First-principles data

We ran SCAN+rVV10 on RbTaSe2 in #187 and found that its volume is 23.3 Å³ per atom.
When Ge5SSe2Te2 in #160 is calculated with hybrid DFT (HSE06), the volume is 24.4 Å³ per atom.
We ran DFT (PBEsol) on CuZn2GaTe4 in #121 and found that its volume is 27.3 Å³ per atom.
When MgBe2ZnS4 in #111 is calculated with hybrid DFT (HSE06), the volume is 17.6 Å³ per atom.
When BaCa3O4 in Pm-3m is calculated with rigid-ion Morse (force field), the volume is 15.5 Å³ per atom.
When Sc4PdAg in #65 is calculated with DFT (r2SCAN), the volume is 21.3 Å³ per atom.
We ran PET-MAD-S 1.6 (machine-learned potential) on Cs5H3F2 in #12 ((001)-plane biaxial strain: +1.2%) and found that its volume is 30.2 Å³ per atom.
We ran HSEsol+SOC on Ru3RhSn8 in #89 ((100)-plane biaxial strain: -1%) and found that its volume is 18.6 Å³ per atom.
When Sc3AlB8 in P6/mmm is calculated with PET-OMAD-S (machine-learned potential), the volume is 9.4 Å³ per atom.
When ScZrCu4Ga2 in P-6m2 is calculated with DFT (PBEsol), the volume is 14.8 Å³ per atom.
We ran r2SCAN+D3(BJ) on AlGa2P3Ge3S3 in #157 and found that its volume is 21.9 Å³ per atom.
We ran DFT (PBEsol) on CdMg5S5Se in P3m1 and found that its volume is 23.5 Å³ per atom.